{"formula": "TiCl4 adsorbed on bare TaC(100)", "case": "coverage 0.78 per nm², intact", "xc": "r2SCAN+rVV10", "substrate deformation energy E_def,sub [eV]": 0.93, "deformation energy of the adsorbate [eV]": 3.16, "interaction energy of the deformed adsorbate and surface [eV]": -8.81, "non-local dispersion part of the adsorption energy [eV]": -0.70, "ΔZPE of adsorption [eV]": 0.04, "maximum harmonic frequency of the adsorbate [cm^-1]": 344}
{"formula": "model native oxide of W: a-WO3, 4.1 OH nm⁻²", "case": "reaction O-H* + Hf(NMe2)4 → O-Hf(NMe2)3* + HNMe2 (Hf(NMe2)4 = tetrakis(dimethylamido)hafnium) at a full inhibitor layer of bis(dimethylamino)dimethylsilane (bound by SiMe2(NMe2)2 + 2 H* → SiC4H13N* + C2H7N; 2.0 per nm²), less one molecule per cell,, 1.46 nm² supercell, gas pressure 10 Pa", "xc": "transition-state theory on r2SCAN+rVV10", "remark": "not checked against measurements; from a constrained structure, not a true saddle; one patch of a glass that a learned potential made; the true top may be higher; with estimated vibrations", "log10 of the pre-exponential factor for the reaction from the adsorbed state in s⁻¹ at 250 °C": 9.9, "log10 of the first-order rate constant for reaction of the adsorbed species, in s⁻¹, at 250 °C": 1.5}
{"formula": "silanol-terminated SiO2 (α-cristobalite, (101) face) with 4.9 single ≡Si–OH sites per nm²", "case": "adsorbed product of the step O-Hf(NEtMe)3* + NH3 → O-Hf(NH2)(NEtMe)2* + HNEtMe (earlier: Hf(NEtMe)4 binds at O-H and loses NEtMe as HNEtMe), at a coverage of 0.61/nm²", "xc": "r2SCAN on r2SCAN+rVV10 geometries", "remark": "the product may have lower forms", "vacuum-level shift upon adsorption (vs. the adsorbate-free surface) [eV]": -0.44}
{"formula": "the gas-phase dissociative electron attachment e⁻ + YMe2(OH) → YMe2 + OH⁻", "xc": "r2SCAN-D4//ωB97X-D3(BJ)", "remark": "not checked against measurements", "Eth (thermochemical, 0 K) [eV]": 3.62}
{"formula": "the reaction Al(C2H5)Cl2* → AlCl2* + C2H5* on Al-terminated θ-CuAl2(001)", "xc": "harmonic transition-state theory on RPBE//rev-vdW-DF2", "lg(k_fwd/s⁻¹) at 200 °C": 3.9, "lg(k_fwd/s⁻¹) at 300 °C": 5.4, "lg(k_fwd/s⁻¹) at 400 °C": 6.4, "log10 of the site-normalized backward rate constant in s⁻¹ at unit coverages, 300 °C": 5.5, "log10 of the reactive uptake coefficient per gas-surface collision at T = 300 °C": -5.2}
{"formula": "subsurface O_i in Pd(100)", "case": "1.6 O atoms/nm², lowest-energy site within 2.15 Å below the surface", "xc": "RPBE on rescaled rev-vdW-DF2 geometries", "remark": "the same calculation in rev-vdW-DF2 missed its lab check on pure metals", "reaction energy for H2O(g) → O(absorbed) + H2(g) (negative if exothermic) [eV]": 2.59, "energy relative to the O adatom [eV]": 1.16}
{"formula": "aqueous cleavage of the Sn-O bond of Sn(OH)3-OZn(OH)(H2O)2 (a cluster model of an oxide of In, Ga, Zn or Sn, such as IGZO or ITO) by HF", "case": "pathway with the entering group first bound to the metal, at 1 M etchant with 3 more explicit waters", "xc": "LC-ωPBE-D3(BJ)/SMD//B3LYP-D4", "remark": "this method missed its lab check; the change with temperature is unreliable; the metal has fewer neighbors than in many solids, so may react far more easily than its film; the metal may hold too few waters; ωB97M-V's barriers on metals are below measured ones; forms with a further bridge, which can be much lower, were left out", "log10 of the per-bond transition state theory rate in s⁻¹ at 80 °C in 1 M etchant": 4.5}
{"formula": "solid Mo(C10H9)(allyl)(CO)2 (C10H9 has SMILES Cc1cc2cccc[c-]2c1)", "case": "molecular crystal, space group P21/c, Z = 4 in the primitive cell", "xc": "rev-vdW-DF2", "d_avg(Mo–C) [Å]": 2.271, "nearest O–H distance between neighboring molecules [Å]": 2.40, "shortest C···C contact between neighboring molecules [Å]": 3.36, "nearest C–H distance between neighboring molecules [Å]": 2.80, "nearest Mo–O distance between neighboring molecules [Å]": 4.21}